First-principles data

(0001) surface of LaF3, ligand transfer F* + HBr → Br* + HF, which hands Br to a top La atom (originally bonded to 9 F), periodic surface cell, 1.33 nm² in area
functional: transition-state theory on HSE06-D3(BJ)//r2SCAN+rVV10
remark: r2SCAN+rVV10 missed its lab check on barriers; a lower path may exist; the products lie above the transition state
log10 of the rate constant of crossing the barrier in s⁻¹ (from the adsorbed state, 150 °C): 11.1
log10 of the rate constant of crossing the barrier in s⁻¹ (from the adsorbed state, 250 °C): 11.3
log10 of the rate constant of crossing the barrier in s⁻¹ (from the adsorbed state, 350 °C): 11.4

SiH2I2 + CH3C(O)OH → SiH2IOC(CH3)(O) + HI (gas-phase protonolysis)
functional: transition-state theory with Eckart tunneling on CCSD(T)//ωB97X-D3(BJ)
remark: the same calculation in ωB97M-V missed its lab check on rates; its basis overbinds saddles with such heavy atoms, so the barrier is probably too low
log10 of the rate constant in cm³ molecule⁻¹ s⁻¹ (100 °C, high-pressure limit): -22.8
log10 of the rate constant in cm³ molecule⁻¹ s⁻¹ (200 °C, high-pressure limit): -21.2
log10 of the rate constant in cm³ molecule⁻¹ s⁻¹ (300 °C, high-pressure limit): -20.1
log10 of the rate constant in cm³ molecule⁻¹ s⁻¹ (400 °C, high-pressure limit): -19.3

α-cristobalite SiO2(101) surface with 4.9 single silanol groups per nm², C atom (in C13H17O4Zr; bonded to 3 H and O) of the adsorbed product of the step O-Zr(MeCp)2(OMe)* + O3 → O-Zr(MeCp)(OMe)(MeCpO3)* (earlier: Zr(MeCp)2Me(OMe) binds at O-H and loses Me as CH4), surface coverage 0.61 nm⁻²
functional: HSE06 ΔSCF on r2SCAN+rVV10 geometries
remark: not checked against measurements; the product may have lower forms
core-level C 1s binding-energy shift (relative to C bonded to 3 H and O in gaseous Zr(MeCp)2Me(OMe)): 0.71 eV

Al3Ni2 [P-3m1], Hf_Al, lowest-energy inequivalent site, rich limits bounded by the elemental phases or spontaneous vacancy formation, competing compounds not considered
functional: r2SCAN meta-GGA
remark: not checked against measurements
solution energy (Ni-rich, Hf from bulk Hf): -0.02 eV
solution energy (Al-rich, Hf from bulk Hf): 1.05 eV

zirconium disilicide [Cmcm], S_i diffusion, at the energy minimum S displaces one Si atom and sits on its lattice site
functional: PBEsol on rescaled r2SCAN geometries
remark: not checked against measurements
migration barrier for diffusion in three dimensions (without zero-point energy): 2.26 eV
migration barrier for diffusion in three dimensions (with zero-point energy from r2SCAN): 2.27 eV

bare rutile SnO2(110), ordered monolayer of the thiol C11H24OS (R-SH → RS* + H*, R = 11-hydroxyundecyl, H* on a surface anion), 3.11 molecules per nm², 2 per cell
functional: optB88-vdW on rev-vdW-DF2 geometries
remark: this kind of calculation missed its lab check; sensitive to the slab's thickness; such changes were mostly too negative
change in work function on coating (the step in the vacuum level, with no band bending): -1.48 eV

uncovered (0001) face of ruthenium, band of the C-H stretch of CH3 bonded to Ru and Si (the lower in wavenumber of 2 such; 2 modes per cell) at the reacting site after the step SiHMe3 → SiMe3* + H*, computational cell 1.0 nm² in area
functional: r2SCAN+rVV10
remark: not checked against measurements; the product may have lower forms
infrared intensity (per cell, field normal to the surface): 1.5 km/mol

baddeleyite-type hafnia, C_O-Ti_Hf, charge +1, spin 1/2, on the O site with 3 Hf at a mean 2.08 Å, about C1 symmetry, nucleus: Ti with 1 C at 1.96 Å and 6 O at 1.99 to 2.23 Å, part of the defect, 1.96 Å from the atom with the most spin
functional: HSE06 hybrid DFT
remark: transition-metal guests' couplings missed their lab check; this charge is never the stable one; the orbital term is left out, and may be large
axial ⁴⁷Ti hyperfine coupling b (A∥ = a + 2b): 2.55 MHz

gaseous MoCp2Me2, name: bis(cyclopentadienyl)dimethylmolybdenum
functional: binary-encounter-Bethe (BEB) theory on G0W0 levels//ωB97X-D3(BJ)
remark: not checked against measurements
total electron-impact ionization cross section at 50 eV: 38.0 Å²
total electron-impact ionization cross section at 70 eV: 39.3 Å²
total electron-impact ionization cross section at 100 eV: 37.6 Å²
total electron-impact ionization cross section at 200 eV: 29.3 Å²
total electron-impact ionization cross section at 500 eV: 16.9 Å²
total electron-impact ionization cross section at 1000 eV: 10.2 Å²

a-In–Ga–Zn–O with cation ratio In:Ga:Zn = 1:3:2, O atom (bonded to 2 Ga and 1 Zn; 3.98 Å from the defect) at an O vacancy holding two H (charge +2; as one H on metal and a hydroxyl; the missing O was bonded to 1 Ga and 3 Zn; nearest metals Zn at 1.8 Å, Zn at 1.9 Å, Ga at 2.2 Å, Zn at 2.9 Å and Ga at 3.3 Å)
functional: r2SCAN meta-GGA
remark: such values missed their lab check; a learned potential made the glass
quadrupole coupling C_Q of ¹⁷O: 5.47 MHz
field-gradient asymmetry η: 0.28

S diffusion along the coincidence interface of Cu(111) with bcc Ta(110), CSL-type match of 14:10 surface cells, in-plane rotation 10.2°, Ta strain 3.1% and -2.7%
functional: RPBE
remark: the same calculation in r2SCAN missed its lab check; an idealized interface
activation energy including any defect formation (along [-101]): 1.82 eV
activation energy including any defect formation (along [1-21]): 1.82 eV
activation energy in the easiest direction minus the bulk's: 0.54 eV
activation energy in the easiest direction minus the bulk's, plus the segregation energy: -1.27 eV

reaction Cu(acac)2(g) + 3/2 O2(g) → Cu(s) + 2 CH3C(O)CHO(g) + 2 CH2CO(g) + H2O(g), acac: acetylacetonate
functional: ωB97M-V with measured sublimation enthalpies
remark: this method missed its lab check
reaction enthalpy at 298 K: -1.90 eV

amorphous Ga-Zn oxide (Ga:Zn = 1:1), O atom (neighbours Ga at 1.85 Å (which has 4 O), Zn at 1.95 Å (4 O), Zn at 1.98 Å (4 O)), defect-free, quenched sample 2, rearranged to a lower form, 1 eV broadening, energy scale calibrated to ZnO's measured peak
functional: LAK with a full core hole on r2SCAN geometries
remark: not checked against measurements; a learned potential made the glass
peak cross-section of the O K-edge absorption (1st of 3 peaks): 0.96 Mb
peak cross-section of the O K-edge absorption (2nd of 3 peaks): 0.79 Mb
peak cross-section of the O K-edge absorption (3rd of 3 peaks): 0.49 Mb

non-crystalline In-Zn oxide of metal composition In:Zn = 1:2, Zn atom (bonded to 4 O; 3.59 Å from the defect) at interstitial H (charge -1; as a hydroxyl; nearest metals Zn at 2.3 Å, Zn at 2.4 Å, In at 2.8 Å, Zn at 3.0 Å and In at 3.0 Å)
functional: r2SCAN meta-GGA
remark: such values missed their lab check; a learned potential made the glass; it may ionize in a larger cell; metals trap two of the electrons, and in HSE06 such forms are almost never as stable as charge +1
quadrupole coupling C_Q of ⁶⁷Zn: 8.4 MHz
field-gradient asymmetry η: 0.75

bare anatase TiO2(101), C atom (bonded to H, N and C; one of 2 alike) of intact adsorbed pyridine, coverage 0.86 per nm²
functional: HSE06 ΔSCF on r2SCAN+rVV10 geometries
core-level C 1s binding energy (from the vacuum level of the adsorbate-free surface, calibrated to one measured line): 291.48 eV

a-In–Ga–Zn–O with cation ratio In:Ga:Zn = 1:4:1, Ga atom (bonded to 4 O; 3.74 Å from the defect) at interstitial H (charge +1; as a hydroxyl; nearest metals Zn at 2.4 Å, Ga at 2.5 Å, Ga at 2.5 Å, In at 2.7 Å and In at 2.8 Å)
functional: LAK on r2SCAN geometries
remark: such values missed their lab check; a learned potential made the glass
quadrupole coupling C_Q of ⁷¹Ga: 16.6 MHz